Computed values

compound; symmetry; system; method; remark; result; observed
Zn2SnPbSb4; I-4; under 1.5 GPa; optB86b-vdW; -; mean density of states in a window of roughly ±0.2 eV centred on E_F 0.084 states/eV per atom; -
TiMo3; Fm-3m; -; PBEsol; -; "mean density of states in a window of roughly ±0.2 eV centred on E_F 0.778 states/eV per atom; ⟨v_F⟩ 5.736 10⁵ m/s; isotropic shear modulus μ (Hill approximation) 81.21 GPa; aggregate Young's modulus Y (VRH) 218.7 GPa; C11 394.6 GPa; C12 159.8 GPa"; -
Ti2TaGe6; C222; -; LDA (VWN); -; mean density of states in a window of roughly ±0.2 eV centred on E_F 0.349 states/eV per atom; -
NbNi5; Cmmm; -; mBEEF; doubtful: the average over energy may be far from the value at the Fermi level itself, and can even change the other way; mean density of states in a window of roughly ±0.2 eV centred on E_F 0.854 states/eV per atom; -
AuCu; Pm-3m; -; r2SCAN; -; "mean density of states in a window of roughly ±0.2 eV centred on E_F 0.274 states/eV per atom; ⟨v_F⟩ 13.03 10⁵ m/s; orientationally averaged unscreened plasma frequency 9.022 eV; direction-averaged ρλ 7.713 10⁻¹⁶ Ω m²"; -
Ti3AuRh2; P4/mmm; -; PBEsol+SOC; -; "mean density of states in a window of roughly ±0.2 eV centred on E_F 1.185 states/eV per atom; maximum local spin moment 0.331 Bohr magnetons; maximum absolute local orbital moment 0.002 Bohr magnetons"; -
Hf2InC; R3m; -; LDA; -; "mean density of states in a window of roughly ±0.2 eV centred on E_F 0.237 states/eV per atom; ⟨v_F⟩ 6.188 10⁵ m/s"; -
YZrInGa; P4mm; on the lattice of ScZrInGa; TPSS; -; mean density of states in a window of roughly ±0.2 eV centred on E_F 0.833 states/eV per atom; -
BaAu2InSn; I-4m2; -; optB86b-vdW; -; mean density of states in a window of roughly ±0.2 eV centred on E_F 0.484 states/eV per atom; -
YNi2Ga4; I4/mmm; -; HISS; -; mean density of states in a window of roughly ±0.2 eV centred on E_F 0.338 states/eV per atom; -
La2ScGe2; Immm; -; LDA; -; mean density of states in a window of roughly ±0.2 eV centred on E_F 0.875 states/eV per atom; -
Ca3ZnAg2; P4/mmm; -; BLYP; -; mean density of states in a window of roughly ±0.2 eV centred on E_F 0.823 states/eV per atom; -
NbTe2IBr; P-1; -; rVV10; -; "mean density of states in a window of roughly ±0.2 eV centred on E_F 0.229 states/eV per atom; isotropic shear modulus μ (Hill approximation) 10.16 GPa; aggregate Young's modulus Y (VRH) 26.57 GPa; ν (Hill average) 0.307"; -
CuAl5; P-3m1; -; HSE12s; -; mean density of states in a window of roughly ±0.2 eV centred on E_F 0.348 states/eV per atom; -
MnAl; P4/mmm; under 10 GPa; WC; -; "mean density of states in a window of roughly ±0.2 eV centred on E_F 0.973 states/eV per atom; ⟨v_F⟩ 2.897 10⁵ m/s; spin polarization P close to the Fermi level -82.12 %; maximum local spin moment 1.744 Bohr magnetons"; MnAl (τ, P4/mmm) at ambient pressure: ordered moment 1.94 μB (for Mn)
Ta2WCo; Fm-3m; constrained to the Ta2WRu lattice; r2SCAN+SOC; -; "mean density of states in a window of roughly ±0.2 eV centred on E_F 0.516 states/eV per atom; maximum local spin moment 1.516 Bohr magnetons; maximum absolute local orbital moment 0.103 Bohr magnetons"; -
Sr2Au2ZnSi5; Amm2; +0.5% [100] uniaxial strain; LDA; -; "mean density of states in a window of roughly ±0.2 eV centred on E_F 0.356 states/eV per atom; total energy per atom referenced to zero strain 0.085 meV per atom; axial stress under uniaxial loading (tensile positive) 0.376 GPa"; -
Ba2CuO3; Immm; -; LDA; -; mean density of states in a window of roughly ±0.2 eV centred on E_F 0.117 states/eV per atom; -
Hf3WAl2; P-3m1; -; WC; -; mean density of states in a window of roughly ±0.2 eV centred on E_F 0.284 states/eV per atom; -
WMoRuPt; Pmmm; -; vdW-DF-cx; -; "mean density of states in a window of roughly ±0.2 eV centred on E_F 0.584 states/eV per atom; ⟨v_F⟩ 5.714 10⁵ m/s"; -
TiAgB; Cmcm; +2.4% biaxial strain in the (100) plane; SCAN; -; mean density of states in a window of roughly ±0.2 eV centred on E_F 0.437 states/eV per atom; -
Fr2WOCl5; I4mm; under 8 GPa; PBEsol+SOC; -; mean density of states in a window of roughly ±0.2 eV centred on E_F 0.356 states/eV per atom; -
Lu2PbI2; R-3m; -; LDA; -; mean density of states in a window of roughly ±0.2 eV centred on E_F 0.152 states/eV per atom; -
CaAl2SiSn; P3m1; constrained to the SrAl2SiSn lattice; HSE06; -; mean density of states in a window of roughly ±0.2 eV centred on E_F 0.129 states/eV per atom; -